Calculated properties

When GeSiO4 (Cmmm) (+4.5% shear strain between [001] and [100]) is calculated with DFT-r2SCAN (remark: without LO-TO splitting), the highest phonon wavenumber at q = 0 (without LO–TO splitting) is 909 cm-1.
When CV2 (No. 164) (uniaxially strained by +2.4% along [11-20], zero transverse strain) is calculated with DFT-r2SCAN (remark: without LO-TO splitting), the highest phonon wavenumber at q = 0 (without LO–TO splitting) is 684 cm-1.